Computed values

Within DFT-PBEsol, tetragonal In₆ScBN₈ [P-42m] is found to have a density of 6.479 g/cm³, a ⟨dNN⟩ of 1.974 Å, a unit-cell parameter a of 4.776 Å, a c-axis lattice parameter of 9.626 Å and an average nearest-neighbor distance at the 4-coordinate Sc site of 2.095 Å. tetragonal PbAl₂ZrO₆ [P4/mmm] was studied in GW (G0W0@PBEsol), where its calculated electronic band gap equals 3.16 eV. Within DFT-PBE, AlB2-type TiB2 [P6/mmm] is found to have a K0 of 253 GPa. In the lab, it shows a bulk modulus of 246 GPa (ceramic, average over several tests, plate impact tests). Cd4MnS5 [R3m] was studied in DFT (LDA), where its max. atomic spin moment ms equals 3.987 μB. Within DFT-PBE, cubic CdO [Fm-3m] is found to have a shear modulus (VRH average) of 45.00 GPa, an isotropic Young's modulus in the Voigt–Reuss–Hill (VRH) scheme of 120.7 GPa, a single-crystal elastic constant C11 of 183.9 GPa, a single-crystal elastic constant C12 of 98.18 GPa, a single-crystal elastic constant C44 of 46.50 GPa and a Voigt-Reuss-Hill Poisson ratio ν_VRH of 0.341. Within DFT-PBEsol, MnPd2Sb [Pm-3m] is found to have a magnetization M of 1.08 μB per atom. In the lab, MnPd2Sb (L2_1 Heusler, Fm-3m) shows a saturation moment per atom of 1.1 μB. rhombohedral Mg₂NbGeO₆ [R3] was studied in MACE-MPA-0 (machine-learned potential) (remark: without LO-TO splitting), where its highest Γ-point phonon frequency equals 619 1/cm. Hg3ZnTe4 [P-4m2] (-1.2% biaxial strain in the (001) plane) was studied in DFT (LDA), where its cell volume per atom equals 31.6 Å³/atom. Within DFT (LDA), Na3SbSeS3 [R3m] (-2.25% biaxial strain in the (0001) plane) (remark: doubtful) is found to have an electron effective mass of 0.76 mₑ. orthorhombic TaNbHfN₃ [Amm2] was studied in SCAN, where its calculated electronic band gap equals 0.00 eV. orthorhombic IrPt₂ [Immm] (+3% biaxial strain parallel to (001)) was studied in DFT-PBE, where its cell volume per atom equals 15.8 Å³/atom. orthorhombic MgCdPCl [Pmm2] was studied in PET-OMat-S (machine-learned potential), where its shear modulus (VRH average) equals 13.21 GPa, its isotropic Young's modulus in the Voigt–Reuss–Hill (VRH) scheme equals 34.42 GPa, its Voigt-Reuss-Hill Poisson ratio ν_VRH equals 0.303, its aggregate compressional wave velocity VP equals 3.894 km/s, its transverse sound velocity vt of the polycrystalline aggregate equals 2.072 km/s and its Debye characteristic temperature from elastic data equals 228.6 K. Within DFT-PBEsol, tetragonal Co₂As [P4/nmm] is found to have a magnetization M of 0.25 μB per atom. Within GLLB-SC, CdMg2ZnO4 [Pm] (+2.25% shear strain between [010] and [001]) is found to have a calculated electronic band gap of 3.56 eV. Within DFT-HSE06, tetragonal In₃GaP₂As₂ [P-4m2] (applied [100]–[001] shear of +3%) (remark: doubtful: the step to a band edge, which was taken from another method's bands, may not hold here) is found to have a calculated electronic band gap of 0.47 eV. Within PBE+D3(BJ), CuAu-ordered GaAlN2 [P-4m2] is found to have a cell volume per atom of 11.2 Å³/atom.